With PBEsol, we obtain for α-trilithium nitride (+1.5% (10-10) biaxial strain) (remark: doubtful) a mean high-frequency relative permittivity of 6.006.

With r2SCAN, we obtain for barium monoselenide (BaSe) (Fm-3m, No. 225) (at the lattice parameters of BaTe) a mean high-frequency relative permittivity of 4.437, a static refractive index n(0) averaged over directions of 2.106 and an optical anisotropy Δn (n<sub>e</sub> − n<sub>o</sub>) of 0.000. In experiments on unstrained BaSe (B1, Fm-3m), the refractive index is 2.268 (at 589 nm). In experiments on unstrained BaSe (rock-salt, Fm-3m), the electronic permittivity is 4.9.